compound, symmetry, theory, remark, magnetic moment per atom [μ_B/atom]
Eu3Sb4S9, "Pnma, No. 62", revPBE, it relaxed far from the starting structure, 1.29
C15 ScNi2, -, r2SCAN+rVV10, -, 0.00